- rhombohedral ordered Hg₀.₄Zn₀.₆S₀.₂Te₀.₈ (R3m): PBEsol (remark: without LO-TO splitting) maximum zone-center phonon frequency (no LO-TO splitting) 300 1/cm
- hexagonal SrAuSb (P-6m2): r2SCAN (remark: without LO-TO splitting) maximum zone-center phonon frequency (no LO-TO splitting) 149 1/cm
- tetragonal yttrium oxide fluoride (P4/nmm), [110], [001] shear strain component = +1.5%: r2SCAN (remark: without LO-TO splitting) maximum zone-center phonon frequency (no LO-TO splitting) 548 1/cm
- rhombohedral ordered PbS₁.₅Se₀.₂₅Te₀.₂₅ (R3m): PET-OMat-S (machine-learned potential) (remark: without LO-TO splitting) maximum zone-center phonon frequency (no LO-TO splitting) 325 1/cm
- Heusler FeCo2Ge (Fm-3m), +2.4% uniaxial strain along [110]: SevenNet-0 (machine-learned potential) (remark: without LO-TO splitting) maximum zone-center phonon frequency (no LO-TO splitting) 228 1/cm
- tetragonal Ba₃Lu₂O₇ (I4/mmm), at 6 GPa: PBEsol (remark: without LO-TO splitting) maximum zone-center phonon frequency (no LO-TO splitting) 595 1/cm
- tetragonal ordered Mg₀.₅Zn₀.₅SnAs₂ (I-4), ε_biax = +2% in the (100) plane: PET-OMat-S (machine-learned potential) (remark: without LO-TO splitting) maximum zone-center phonon frequency (no LO-TO splitting) 282 1/cm
- orthorhombic ordered Cd₀.₂Hg₀.₈Se₀.₈Te₀.₂ (Imm2): r2SCAN (remark: without LO-TO splitting) maximum zone-center phonon frequency (no LO-TO splitting) 171 1/cm